Simulation summary

1. orthorhombic Y2RuIrGe2 (space group No. 26): r2SCAN R at λ = 450 nm 44 %, R at λ = 550 nm 45 %, R at λ = 633 nm 44 %, R at λ = 650 nm 44 %
2. monoclinic Cs2Li2PuS4 (space group No. 12): r2SCAN+rVV10 enthalpy of formation -1.68 eV/atom
3. monoclinic Ba2Y3S6 (space group No. 12): r2SCAN+rVV10 elastic tensor component C46 15.1 GPa
4. La3NiIn5 (space group P-62m): r2SCAN average Bader volume of La 24.8 Å3, average Bader volume of Ni 19.8 Å3, average Bader volume of In 28.9 Å3
5. orthorhombic ZrPtZn (space group No. 63): r2SCAN worst-axis ρ0λ 15.2 ×10⁻¹⁶ Ω m²
6. monoclinic Cs2PbHgO4 (space group No. 5): r2SCAN electron DOS mass mde 0.61 m₀, effective density of states at the conduction band edge at 300 K 1.2e+19 cm⁻³, gap to the next-higher conduction band 2.82 eV, mh 5.4 m₀, valence band DOS mass 9.3 m₀, NV (300 K) 7.2e+20 cm⁻³
7. tetragonal Cu2SnSiAs4 (space group No. 82): r2SCAN enthalpy of formation -0.04 eV/atom
8. hexagonal Sc6Sn2Ge (space group No. 189): r2SCAN density of states at the Fermi level 0.40 per eV per atom